First-principles data

Ba2YCu3O6 (P4/mmm) by r2SCAN => bulk modulus K 100 GPa [expt.: Ba2YCu3O6 (tetragonal, P4/mmm): bulk modulus = 125 GPa (high-pressure X-ray diffraction)]
RuAl3Ge2 (Pbcn) by r2SCAN => formation energy -0.33 eV atom⁻¹